DFT results

compound & system & method & remark & ΔE_overall per atom removed [eV] \\
\hline
5-fold site on the FeF3(01-12) surface & reaction Fe* + 3 F* + Al(CH3)3(g) → Fe vacancy + FeF2(CH3)(g) + AlF(CH3)2(g) at a top Fe atom (originally bonded to 5 F), A = 1.33 nm² per surface cell & ωB97M-V//r2SCAN+rVV10 & r2SCAN+rVV10 missed its lab check on which materials etch & 3.90 \\